Simulation summary

C2H4BrN3 [P21/c]
functional: r2SCAN+rVV10
mean Bader charge (C): 1.13 e
mean Bader charge (H): 0.37 e
mean Bader charge (N): -0.99 e
mean Bader charge (Br): -0.75 e

CaRhB4 [Cmmm, orthorhombic]
functional: DFT-r2SCAN
nearest neighbours (B–B): 1.70 Å
nearest neighbours (Rh–B): 2.24 Å
nearest neighbours (Ca–B): 2.64 Å